Computed values

Formula; Symmetry; System; Functional; Remark; Result
reaction Ti(C2H5)CpCl2* → TiCpCl2* + C2H5* on Al-terminated Al3Ti(110); -; -; harmonic transition-state theory on optB88-vdW//rev-vdW-DF2; "the same calculation in rev-vdW-DF2 missed its lab check on barriers; a bond is so stretched that an adsorbate may be little more than its pieces; the barrier may be far too high, as the path may not begin at the reactant's lowest pose"; "base-10 logarithm of the forward reaction rate constant in s⁻¹ at 200 °C 3.4; base-10 logarithm of the forward reaction rate constant in s⁻¹ at 300 °C 5.1; base-10 logarithm of the forward reaction rate constant in s⁻¹ at 400 °C 6.2"
one Ir atom on free-standing pristine hexagonal bilayer SiO2; -; where it lands; r2SCAN+rVV10; -; "electrons lost by Ir according to Bader charge analysis 0.00 e; site-projected moment of Ir (Hirshfeld scheme) 2.88 μB; total spin moment M_tot 3 μB; nearest-neighbor Ir–O distance 2.51 angstrom"
a-InGaZnO (In:Ga:Zn = 1:2:1); -; "In atom (neighbours O at 2.10, 2.10, 2.10, 2.13 and 2.22 Å; nearest metal Ga at 2.99 Å), undefected host, quenched structure no. 2"; r²SCAN; "not checked against measurements; a learned potential made the glass"; initial-state In 1s core-level shift (CLS) from the mean In binding energy in the defect-free film 0.12 eV
bare Ir(111); -; reaction GaMe3 → GaMe2* + Me* (dissociative adsorption), 1.02 nm² cell; rev-vdW-DF2//r2SCAN+rVV10; not checked against measurements; ΔE_rxn from the separated reactants to the product -1.98 eV
amorphous Si40O40N18C10H14 cell representing SiOCN with 11 at.% H; -; reaction Si-N + H2 → Si-H + H-N of one molecule with one Si-N bond, single representative site, d(Si–N) = 1.71 Å, attacked Si coordination: 1 O + 3 N, leaving N coordination: 3 Si, ∠Si–N–Si = 117° and 135° to the breaking bond; rev-vdW-DF2 on r2SCAN+rVV10 geometries; "not checked against measurements; the glass is a bond-switching model"; pre-reaction complex (PRC) formation energy from the free gas molecule and the empty glass host 1.50 eV
gas-phase ligand exchange WH2Cp2 + SiH2Cl2 → WHCp2Cl + SiH3Cl; -; -; transition-state theory with Eckart tunneling on ωB97M-V//ωB97X-D3(BJ); not checked against measurements; "log₁₀ reaction probability per collision (100 °C, high-pressure limit) -25.0; log₁₀ reaction probability per collision (200 °C, high-pressure limit) -20.8; log₁₀ reaction probability per collision (300 °C, high-pressure limit) -18.0; log₁₀ reaction probability per collision (400 °C, high-pressure limit) -16.1"
GaBr2 + F⁻ channel of DEA to gaseous GaFBr2; -; -; r2SCAN-D4//ωB97X-D3(BJ); not checked against measurements; 0 K thermochemical threshold energy 1.76 eV
the aqueous equilibrium [Pb(H2O)6]²⁺ + HO2⁻ ⇌ [Pb(HO2)(H2O)5]⁺ + H2O; -; ligand, in any protonation state: peroxide; r2SCAN-D4/SMD//B3LYP-D4 with 12 explicit outer waters; "the same calculation in ωB97M-V/SMD missed its lab check; the method's mean absolute error on like measurements is 1.9 log units"; log10 of the association constant at 25 °C 4.2
the gas-phase reaction ZnH(OiPr) → Zn(OiPr) + H; -; -; a collision-limit estimate on CCSD(T)//PBE0-D3(BJ); not checked against measurements; "log₁₀ of the upper-bound high-pressure-limit rate coefficient in s⁻¹ at 200 °C -21.6; log₁₀ of the upper-bound high-pressure-limit rate coefficient in s⁻¹ at 300 °C -15.0; log₁₀ of the upper-bound high-pressure-limit rate coefficient in s⁻¹ at 400 °C -10.3"
cubic scandium(III) oxide; Ia-3; P-for-O substitution (P_O); r²SCAN; -; "minimum P–Sc interatomic distance in charge state -1 2.31 angstrom; off-center distance of the P dopant, charge state -1 0.43 angstrom"
hexagonal Al0.67Sc0.33N (layered, basal planes fixed flat) with 12.5% Zn cation-site occupancy and a compensating N-site vacancy fraction of 4.17%; -; stress-free, Al26Sc16Zn6N46 SQS supercell, one configuration; HSE06 on r2SCAN+rVV10 geometries; this method missed its lab check; theoretical Eg (counting any defect levels) 1.5 eV
Σ85 (920)[001] symmetric tilt grain boundary in fcc Rh; -; -; RPBE; not checked against measurements; work of separation of the interface 3.04 J m-2
B2 YAg; -; r²SCAN geometry; r2SCAN + Boltzmann transport with a constant mean free path; not checked against measurements; "transverse orbital magnetoresistance Δρ/ρ at Bλ = 100 T nm (averaged over three axes) 0.56 %; transverse orbital magnetoresistance Δρ/ρ at Bλ = 1000 T nm (averaged over three axes) 19 %; longitudinal Lorentz-force magnetoresistance Δρ/ρ0 (three-axis mean, B × mean free path = 100 T nm) 0.17 %; longitudinal Lorentz-force magnetoresistance Δρ/ρ0 (three-axis mean, B × mean free path = 1000 T nm) 3.6 %"
gaseous Mg(tBu)Cl; -; -; PBE0-D3(BJ); -; "Mg-C bond distance, center to ligand 2.111 angstrom; Mg-Cl bond distance, center to ligand 2.196 angstrom; IAO atomic charge at the Mg center 1.44 e; Bader charge of the central Mg atom 1.58 e"
V_O near the a-SiO2/a-InGaZnO4 interface; -; layer: amorphous InGaZnO4, distance from interface 2: 5.3 Å, bonded atoms: 2 In + 2 Zn, Fermi level: VBM of a-InGaZnO4, reference: O2 molecules; r²SCAN; "one site in one model; not checked against measurements"; defect formation energy in charge state 0 3.77 eV
Mg5Tl2; Ibam; after r2SCAN structural relaxation, unit cell with c < a < b; HSE06 + Boltzmann transport with a constant relaxation time; the same calculation in r2SCAN missed its lab check on Hall coefficients for a constant mean free path; "low-field Hall coefficient R0 for H ∥ a at T = 295 K -1.80 ×10⁻¹⁰ m³/C; ordinary RH (B ∥ b, B → 0, 295 K) -1.77 ×10⁻¹⁰ m³/C; 295 K low-field ordinary Hall coefficient (B along c, electrons negative, holes positive) 0.401 ×10⁻¹⁰ m³/C; orientation-averaged normal Hall coefficient at 295 K (low field, negative for n-type conduction) -1.06 ×10⁻¹⁰ m³/C"
4H polytype of PbSnO3; -; fully relaxed; LDA; "not checked against measurements; the 4H hexagonal cell's phonons weren't tested"; relative phase energy E − E(perovskite) 328.6 meV per formula unit
gaseous Se(OH)2⁺; -; doublet, cation of: dihydroxoselenium; ωB97X-D3(BJ); -; "Hirshfeld charge of the selenium atom 0.78 e; q_min (Hirshfeld, one OH ligand) 0.10 e; most positive Hirshfeld (stockholder) charge on a coordinated OH group 0.12 e; Hirshfeld spin population ρ_spin(Se) 0.69; lowest Hirshfeld spin on a single OH ligand 0.15; maximum Hirshfeld spin population (α − β) of one coordinated OH group 0.16"
the reaction Ta(NH2)(HI)I2* → Ta(NH2)I2* + HI* on N-terminated ε-TaN(10-11); -; -; optB88-vdW//rev-vdW-DF2; this method puts whole depositions too far uphill; energy change of the surface reaction, each species adsorbed on its own -0.63 eV
molybdenum (Mo); Im-3m; pair of substitutional titanium (replacing molybdenum) and interstitial hydrogen atoms, cell with 108 lattice sites, defect–defect distance 3.61 Å, 1 bridging host atom, H 4-fold coordinated to Mo; PBEsol on rescaled r2SCAN geometries; not checked against measurements; binding energy (positive for attraction) 0.030 eV
uncovered (111) face of CoSi2 with a terminal silicon–cobalt–silicon trilayer; -; C atom (bonded to O and S, and to Co of the surface) of intact adsorbed COS, surface coverage 0.91 nm⁻²; PBEsol ΔSCF on r2SCAN+rVV10 geometries; "its lab check passed, but had no case like this; at best metastable, as a reacted form is lower"; binding energy of the C 1s photoemission line (zero at the Fermi level, calibrated using one measured line) 285.67 eV
C; Fd-3m; Na on C's site, charge +1, 2 unpaired electrons, no free-carrier scattering; r2SCAN + T-matrix and Boltzmann transport; "this method missed its lab check on dopants that give free carriers; leaves out scattering by the defect's spin or reorientation; rough, as its spin state depends on the k-points"; "lattice contribution to the thermal conductivity at 300 K with 1 × 10¹⁷ defects per cm³ 2320 W/m-K; lattice thermal conductivity at 300 K for a defect concentration of 1 × 10¹⁸ cm⁻³ 2170 W/m-K; κ_lat(300 K) at a defect concentration of 1×10¹⁹ cm⁻³ 1530 W/m-K; κL at 300 K with 1 × 10²⁰ defects/cm³ 561 W/m-K"
Hf0.5Zr0.5O2 with the monoclinic P21/c structure and dual cation substitution by Gd (6.25%) and Ta (6.25%); -; stress-free, Hf14Zr14Gd2Ta2O64 SQS supercell, one configuration; PBEsol; not checked against measurements; direction-averaged optical permittivity 5.16
a 5-layer stack of BN in Ab Bc Ca Ab Ca stacking; -; sites lettered from the bottom, anions in capitals; r2SCAN+rVV10; not checked against measurements; "VBM at K relative to the vacuum level above -5.845 eV; proportion of the valence-band-edge state localised in layer 1 from the bottom 100 %; proportion of the valence-band-edge state localised in layer 2 from the bottom 0.00 %; proportion of the valence-band-edge state localised in layer 3 from the bottom 0.00 %; proportion of the valence-band-edge state localised in layer 4 from the bottom 0.00 %; proportion of the valence-band-edge state localised in layer 5 from the bottom 0.00 %"